Calculated properties

At the PBEsol level, SnGe4Si [No. 156] shows a length of lattice vector a of 4.090 Å and a unit-cell edge length c of 10.04 Å.
At the LDA level, a (010) slab of TaNbW2O8 (tantalum niobium tungsten oxide) [No. 65] (7.0 Å film) shows a workfunction of 5.5 eV.